Calculated properties

Compound	Space group	Case	Theory	Result
PbMgSeTe	P3m1	with the lattice vectors of PbCdSeTe	r²SCAN	computed bandgap 1.3 eV
In4BrClI2	Cm	at 1.5 GPa	LDA	computed Eg (direct) 0.697 eV
KBaSnNbO6	F-43m	-	PBEsol	εs 24
WMoSe3Te	-	sheet, +1.5% uniaxial strain in its plane, at right angles to a shortest lattice vector, other dimensions held	RPBE	electron band mass 0.46 m₀
Na4Sb3Br3	Cm	-	PBEsol	ρ 3.858 g/cc; ⟨dNN⟩ 2.848 Å; lattice parameter a 8.900 Å; b 7.070 Å; unit-cell edge length c 10.36 Å; β angle of the conventional unit cell 113.1 degrees
Ga5ScN6 (gallium scandium nitride)	R3	with the lattice vectors of Ga5AlN6	MACE-MPA-0 (machine-learned potential)	lowest optical-branch frequency at the BZ center (negative for an imaginary mode) 131.2 cm-1
MoCrS4 (molybdenum chromium sulfide)	P-6m2	-	rVV10	computed bandgap 0.2 eV
Y-Mn-Ga compound Y8MnGa3	P63mc	-	PBE	maximum local spin moment 2.120 μ_B